Computed values

tetragonal ordered Hf2.5Zr0.5Ru2 (#123)
functional: DFT (r2SCAN)
N(EF): 0.38 per eV per atom

rhombohedral Ru3Fe3V2 (#160)
functional: DFT (r2SCAN)
N(EF): 0.22 per eV per atom